{"formula": "cubic ordered Ta0.25Nb0.75C", "sg": "No. 221", "case": "neutral Nb vacancy defect (Vac_Nb), 32-atom cell, μi = μi(pure element)", "xc": "LAK", "remark": "doubtful: it includes the strain energy of another functional's geometry", "ΔEf [eV]": 3.71}
{"formula": "ZrNbW2N4", "sg": "P-6m2", "case": "(11-20) surface, 7.3 Å film", "xc": "DFT-r2SCAN", "WF [eV]": 4.01}